optB88-vdW//rev-vdW-DF2 run on Ir(211) with adsorbed cyclo-C(CHCH)CCHCHCH (remark: the same calculation in rev-vdW-DF2 missed its lab check) finished: formation energy w.r.t. CH4(g) + H2(g) = 6.19 eV
r²SCAN + T-matrix and Boltzmann transport run on wurtzite AlN (P63mc), aluminum-site vanadium, neutral, 2 unpaired electrons, 1e20 defects/cm³ (remark: this method missed its lab check; leaves out scattering by the defect's spin or reorientation) finished: ⟨τph-def⁻¹⟩ at 2 THz = 0.36 ns⁻¹, ⟨τph-def⁻¹⟩ at 3 THz = 2.9 ns⁻¹, ⟨τph-def⁻¹⟩ at 4 THz = 31 ns⁻¹, ⟨τph-def⁻¹⟩ at 6 THz = 140 ns⁻¹, ⟨τph-def⁻¹⟩ at 8 THz = 66 ns⁻¹, ⟨τph-def⁻¹⟩ at 12 THz = 49 ns⁻¹
r²SCAN+rVV10 run on epitaxial Pt strained to the in-plane lattice of Os(0001), 3 monolayers finished: WF = 5.89 eV, minimum interatomic distance between the first monolayer and substrate Os = 2.76 Å, first-layer Bader charge per atom = -0.12 e, unsigned Hirshfeld spin moment per atom in the outermost layer = 0.00 μB, first moment of the top layer's d-projected DOS relative to EF = -2.32 eV
rev-vdW-DF2 run on a 5-atom Sb cluster on monolayer h-BN, lowest form found, unreacted with the surface (remark: the same calculation in r2SCAN+rVV10 missed its lab check) finished: binding energy per atom relative to isolated adatoms (positive = bound) = 2.20 eV, detachment energy of one atom to an isolated adatom = 1.57 eV, Eb/n relative to isolated gas-phase atoms (positive = bound) = 2.38 eV, energy to split into supported clusters of 3 and 2 atoms = 2.12 eV
HSE06 on r²SCAN geometries run on Si3Ge (P-4m2) with P on 12.5% of the Ge sites (1.5×10²¹ cm⁻³), ordered alloy, periodic array of neutral dopants, at the undoped r2SCAN lattice, no spin-orbit coupling (remark: not checked against measurements; the sampled k-points may miss some valleys) finished: electron Fermi energy referenced to the conduction band edge = 0.560 eV
ωB97M-V/SMD//B3LYP-D4 run on aqueous-phase reaction between CH3C(O)OOH and GeHF3 forming CH3COOH and GeF3(OH), undissociated molecules at 1 mol/L in pure water, no explicit solvent (remark: checked against only a few measurements) finished: Gibbs free energy of reaction at 25 °C = -352.1 kJ/mol, Eel(products) − Eel(reactants) = -359.7 kJ/mol
PBEsol on HSE06 geometries run on monoclinic ZrO2, zirconium-site copper, charge 0, spin 1/2, about C1 symmetry, nucleus: Zr with 7 O at 2.04 to 2.27 Å, 4.74 Å from the atom with the most spin finished: site spin magnetisation (Voronoi-cell integration) = 0.002 electrons
harmonic transition-state theory on RPBE//rev-vdW-DF2 run on the reaction SiFI3* → SiFI2* + I* on Si-terminated C54-TiSi2(111) finished: lg(k_rev/s⁻¹) at 300 °C, site-normalised, unit coverages = 1.5, log10 of the reactive sticking coefficient at 300 °C = -10.4
r²SCAN+rVV10//rev-vdW-DF2 run on the reaction MoF6* + AlH2* → MoF5* + AlH2F* on Mo(110) (remark: the same calculation in rev-vdW-DF2 missed its lab check; an adsorbed state has a lower form, perhaps behind a barrier; a lower path, on which other bonds change too, may exist; only an estimate, as no saddle converged) finished: energy barrier measured from the isolated adsorbed reactants = 0.16 eV
r²SCAN ΔSCF run on InGaZnO4 (amorphous, low density, 5.53 g/cm³), O atom (neighbours Ga at 1.81 Å (which has 4 O), Zn at 1.99 Å (4 O), In at 2.06 Å (4 O); 1.8 Å from the defect) at an O vacancy (charge +2; the missing O was bonded to 3 In and 1 Ga; nearest metals Ga at 2.1 Å, In at 2.4 Å, In at 2.4 Å, In at 2.6 Å and In at 3.1 Å) (remark: not checked against measurements; a learned potential made the glass; without the cell's charged background, about 0.2 eV higher per unit of positive charge) finished: EB(O 1s) − ⟨EB(O 1s, defect-free film)⟩ = 0.86 eV
r²SCAN+rVV10 run on HfI4 adsorbed on the α-cristobalite SiO2 (101) surface (4.9 single silanols nm⁻²), coverage 0.61 per nm², intact finished: shortest interfacial Hf-O bond, adsorbate Hf to substrate O = 2.28 Å, shortest O-H···I hydrogen bond length, from surface H to acceptor I = 2.81 Å, largest change in Hf-I bond length on adsorption = 0.123 Å
unimolecular rate theory on ωB97M-V//PBE0-D3(BJ) run on gaseous cyclo[C(CH3)CH2CH2CH2CH], 10 Pa in 100 Pa of N2 (remark: this method missed its lab check on main-group rates; faster routes may be missing) finished: common logarithm of the total one-step unimolecular decomposition rate constant, in s⁻¹, at 100 °C = -22.3, common logarithm of the total one-step unimolecular decomposition rate constant, in s⁻¹, at 200 °C = -14.8, common logarithm of the total one-step unimolecular decomposition rate constant, in s⁻¹, at 300 °C = -10.0, common logarithm of the total one-step unimolecular decomposition rate constant, in s⁻¹, at 400 °C = -6.6, T_dec (total one-step unimolecular decomposition rate = 0.01 s⁻¹) = 605 °C
HSE run on wz-Al0.75Sc0.25N:Mg,Si with 2.08% Mg and 2.08% Si as percentages of all cation sites, stress-free, one quasi-random Al34Sc12SiMgN48 cell, single domain (remark: not checked against measurements) finished: stiffness tensor element c11 = 331 GPa, stiffness tensor element c12 = 146 GPa, stiffness tensor element c13 = 128 GPa, stiffness tensor element c33 = 250 GPa, stiffness tensor element c44 = 106 GPa
PBEsol on HSE06 geometries run on tetragonal SrTiO3 (I4/mcm), Al on Ti's site, charge 0, spin 1/2, about C1 symmetry, nucleus: Al with 6 O at 1.88 to 1.95 Å, part of the defect, 1.92 Å from the atom with the most spin (remark: this charge is never the stable one; some of the distortion may be the host's own; the isotropic part lacks core polarization) finished: isotropic component of the aluminum-27 hyperfine interaction = -13.6 MHz, ²⁷Al anisotropic hyperfine constant b (A∥ = a + 2b) = 0.45 MHz
r²SCAN run on cubic Sc2O3 (Ia-3), Mg on Sc's site next to N on O's site, charge +2, C1 symmetry, local vibrational mode: the only one, mainly a stretch of O-N finished: fractional contribution of the defect's nitrogen atom to the kinetic energy of the mode = 0.54, fraction of the mode's kinetic energy on one O atom 1.27 Å from the defect N atom = 0.46, vibration angle of the defect's N atom from a ⟨110⟩ direction = 6 °
r²SCAN+rVV10 run on a shorted capacitor of tetragonal (P4mm) BaTiO3 (001) between MoO2-ended SrMoO3(001) electrodes, 17 cation planes thick, ending in BaO, cubic perovskite SrMoO3 strained to fit the film, abrupt single-domain model, at the interface that the polarization points away from (remark: not checked against measurements) finished: areal number density of film O to electrode Mo contacts = 6.4 per nm², d_min(O_film–Mo_electrode) = 2.00 Å, mean contact distance d(O_film–Mo_electrode) = 2.00 Å, areal number density of film Ba to electrode O contacts = 25.4 per nm², d_min(Ba_film–O_electrode) = 2.94 Å, mean contact distance d(Ba_film–O_electrode) = 2.94 Å
r²SCAN+rVV10 run on wurtzite Al0.67Sc0.33N doped with 25% Ga on the cation sites, stress-free, one quasi-random Al20Sc16Ga12N48 cell, lowest unconstrained path found for polarization reversal in 48 formula units (remark: not checked against measurements) finished: barrier height for polarization switching = 70.1 meV per formula unit
r²SCAN+rVV10 run on a single Cu adatom on Cu(100) with Pb in a quarter of its top layer (remark: the added element's arrangement is assumed) finished: dTS(ad–Cu), shortest, lowest-barrier hop = 2.25 Å, adatom height at the transition state of the easiest hop, relative to the clean surface's outermost atom = 1.17 Å, QTAIM (Bader) charge at the saddle point of the lowest-barrier hop = -0.01 e, adatom local spin magnetic moment, magnitude, by Hirshfeld analysis at the saddle of the minimum-barrier hop = 0.00 μB
r²SCAN+rVV10 run on clean InN(10-10), neutral Si atom on In's site, 1.61 nm² cell finished: Bader charge of the Si atom (in the top atomic layer) = 2.94 e, Bader charge of the Si atom (in the second atomic layer) = 3.13 e, Bader charge of the Si atom (in the third atomic layer) = 3.10 e, Bader charge of the Si atom (in the fourth atomic layer) = 3.10 e, Bader charge of the Si atom (in the sixth atomic layer) = 3.10 e
r²SCAN run on TiAl (P4/mmm), slip by 1/2[1-10] on the (111) plane, under 3% tensile strain along the plane's normal, counting the work against that constant stress (remark: not checked against measurements; a lower, probably false magnetic state was set aside) finished: unstable SFE with out-of-plane relaxation only = 801 mJ/m², normalized displacement at the GSFE curve maximum, with atoms relaxed only normal to the fault plane = 0.5
HSE run on 4H-SiC, fluorine interstitial defect adjacent to a fluorine interstitial defect, 4H polytype, charge -1, spin 1/2, about Cs symmetry, nucleus: Si with 4 C at 1.81 to 1.90 Å, 1.81 Å from the atom with the most spin, mean of 2 alike (remark: this charge is never the stable one) finished: site spin magnetisation (Voronoi-cell integration) = 0.008 electrons, s contribution to the site's PAW-sphere spin magnetisation = -0.003 electrons, PAW-sphere p spin population of the atom = -0.010 electrons, d-orbital spin population in the atom's PAW sphere = 0.012 electrons
GGA-PBEsol run on a 2-atom Ru cluster on bare α-Al2O3(0001), lowest form found, unreacted with the surface (remark: the same calculation in r2SCAN+rVV10 missed its lab check; the flat form isn't level) finished: binding energy per atom relative to isolated adatoms (positive = bound) = 1.64 eV, detachment energy of one atom to an isolated adatom = 3.27 eV, energy per atom relative to the bulk metal = 3.93 eV, Eb/n relative to isolated gas-phase atoms (positive = bound) = 3.84 eV
ωB97M-V/SMD//B3LYP-D4 run on HF2⁻-induced rupture of the Si–C bond of Si(OH)3-CH2SiH3 (a molecular model of SiC or SiCO) in aqueous media, 3 further explicit waters, etchant at 1 mol/L, associative path (remark: this method missed its lab check; the change with temperature is unreliable) finished: Gibbs energy of activation at 80 °C taken as the largest increase from the reactants or any preceding minimum = 153.9 kJ/mol, log₁₀(k_TST/s⁻¹) per bond (80 °C, [etchant] = 1 M) = -9.9
GGA-PBEsol run on Re segregant at the O-terminated Mo(110)/SiO2(0001) coincidence interface (SiO2 as α-quartz), one solute atom per 1.19 nm², matched at 17:6 surface cells, rotated by 4.7°, SiO2 strained by -0.9% and -4.3% (remark: not checked against measurements; an idealized interface, with no sites tried inside the SiO2; the partner has distorted) finished: min E_seg vs. substitutional solute in bulk Mo (E_seg < 0: segregation favored) = -0.14 eV